Task: estimate the r2SCAN+rVV10 result for a (0001) slab of KNbTe2 [No. 194] (remark: may be polar).
Answer: surface energy 0.8 J/m^2

Task: estimate the DFT-r2SCAN result for a (100) slab of MnGaGe [No. 129].
Answer: surface energy 1.0 J/m^2

Task: estimate the DFT-r2SCAN result for a (20-21) slab of Ca3Ga3Ge2SbO14 [No. 150] (remark: may be polar).
Answer: surface energy 1.3 J/m^2

Q: What does DFT-r2SCAN give for the (001) surface of Er2Pt9Ga3 [C2/c] (another cut)?
A: The surface energy is 1.6 J/m^2.

Task: estimate the r2SCAN+rVV10 result for a (100) slab of Na3NbSe4 [No. 43].
Answer: surface energy 0.3 J/m^2

Task: estimate the DFT-r2SCAN result for a (120) slab of Nb5Se4 [No. 87] (remark: perhaps lowered by a distortion).
Answer: surface energy 0.7 J/m^2

Q: What does r2SCAN+rVV10 give for a (001) slab of CsY3Ga2Te4 [No. 10] (alternative slab cut)?
A: The surface energy is 0.3 J/m^2.

Task: estimate the DFT-r2SCAN result for the (001) surface of Nb2Ag2Hg7Pb5S4 [Pm].
Answer: surface energy 0.1 J/m^2